Calculated properties

Mg2Ni3P (space group P63/mmc), (10-10) surface, 8.5 Å film; PBEsol+DMFT; computed E_gap: 0.00 eV
(010)-oriented PdPt4Zr surface (space group Cmcm), 11.9 Å thick layer; TASK; E_vac − E_F: 4.37 eV
Al3In2Sc2N7 (space group R-3m); vdW-DF2; computed maximum gap around the Fermi energy: 1.454 eV; computed highest occupied to lowest unoccupied eigenvalue gap: 1.454 eV
Hf2PdSi2 (space group C2/m), (100) surface, 17.9 Å film; PBEsol; average DOS within approximately ±0.2 eV of the Fermi level: 0.450 states/eV per atom
(10-10)-oriented Al3Co2Ti3 surface (space group P-62m), 5.8 Å thick layer; r2SCAN; mean NN distance: 2.424 Å; separation of the film's two opposite outermost atomic planes: 4.556 Å; shortest interatomic distance d_min: 2.303 Å
CsHPtF6 (space group C2), Sb_{Pt} center, 1/4 substitution; r2SCAN+rVV10; total spin magnetic moment of the cell: 1 μB; maximum local spin moment: 0.292 μB
(100)-oriented In4GeS3 surface (space group Pmmn), 5.5 Å thick layer; r2SCAN; ionization energy: 4.87 eV
K2PdF3Cl (space group Amm2), Ag substituting for Pd, 1 in 4; r2SCAN; total spin magnetic moment of the cell: 1 μB; maximum local spin moment: 0.495 μB
C16 CuAl2, Zr_{Al} center, 3.12% Zr-doped; r2SCAN; average DOS within approximately ±0.4 eV of the Fermi level: 0.273 states/eV per atom
Mg2HgZn2Se5 (space group R3m), (11-20) surface, 4.1 Å film; PBEsol; electron affinity: 3.69 eV
Pt7Nb (space group Fmmm); PBEsol; average DOS within approximately ±0.4 eV of the Fermi level: 0.901 states/eV per atom
(10-10)-oriented Au2MgCa surface (space group R-3m), 9.4 Å thick layer; r2SCAN+SOC; computed E_gap: 0.00 eV
BiInPt2Ti2 (space group Fdd2); r2SCAN0; computed maximum gap around the Fermi energy: 1.991 eV; computed highest occupied to lowest unoccupied eigenvalue gap: 1.991 eV
Ag2AlBSe4 (space group I-4); MACE-MPA-0 (machine-learned potential); Hill-averaged shear modulus G_H: 15.90 GPa; modulus of elasticity (Hill average): 43.74 GPa; stiffness matrix element C11: 80.69 GPa; stiffness matrix element C12: 54.78 GPa; stiffness matrix element C13: 50.09 GPa; stiffness matrix element C33: 62.76 GPa
Ag3ScP2O8 (space group C2/m); HSE06; P–neighbour distance averaged over the 4 closest atoms: 1.536 Å
(110)-oriented B2 TcV surface, 4.2 Å thick layer; r2SCAN+SOC; average DOS within approximately ±0.2 eV of the Fermi level: 1.001 states/eV per atom
Cu4Ag4PO5 (space group P2/c), middle impurity pair; LDA; average DOS within approximately ±0.4 eV of the Fermi level: 0.318 states/eV per atom
MnAsSe4 (space group P-1); mBEEF; magnetization M: 0.40 μB per atom
Li2SeI6 (space group R-3), nanosheet, 2-layer; MS0; electron affinity: 4.44 eV
LaFeGe3 (space group I4mm), (100) surface, 8.6 Å film; PBEsol; mean NN distance: 2.482 Å; separation of the film's two opposite outermost atomic planes: 6.620 Å; shortest interatomic distance d_min: 2.269 Å
(100)-oriented AlZr2Si2 surface (space group Immm), 5.8 Å thick layer; BEEF-vdW; E_vac − E_F: 4.43 eV
Lu2SiO5 (space group P21/c), Cu substituting for Si, 1 in 4; r2SCAN; energy of substitution: 9.74 eV
Li2CaMgCl6 (space group R3), Zn substituting for Ca, 1 in 4; PBEsol; energy of substitution: 4.18 eV
3R-CuLaO2, Te_{Cu} center, 12.5% Te-doped; r2SCAN+rVV10; total spin magnetic moment of the cell: 1 μB; maximum local spin moment: 0.161 μB
Y5NiPb3 (space group P63/mcm), neutral Pb vacancy, 36-atom cell; BLYP; average DOS within approximately ±0.4 eV of the Fermi level: 0.838 states/eV per atom
BaZn2Bi2 (space group P-3m1); optPBE-vdW; average DOS within approximately ±0.2 eV of the Fermi level: 0.090 states/eV per atom
Cr4TaTi (space group F-43m), Mn_{Ti} center, 1/4 substitution; r2SCAN; unit-cell edge length a: 6.841 Å; mean dopant-site bond length (CN = 16): 2.858 Å; volumetric strain based on volume per atom: -0.677 %
L12 Rh3Ta, Cu_{Ta} center, 1/8 substitution; r2SCAN; average DOS within approximately ±0.4 eV of the Fermi level: 0.693 states/eV per atom
Hf3Ba3AsP5 (space group Cm); HSE06; average DOS within approximately ±0.4 eV of the Fermi level: 0.100 states/eV per atom; ΔE_mix vs. R-3m BaHfAs2 and R-3m BaHfP2: 1.746 meV/atom
Ti6ZrSb6 (space group P6/mmm); r2SCAN; V/N: 20.0 Å³ per atom
AgAlSTe (space group Cc); RS-DDH; computed E_gap: 2.34 eV
Cr8V (space group I4/mmm); optB86b-vdW (remark: doubtful: it includes the strain energy of another functional's geometry); ΔE_f: -0.03 eV per atom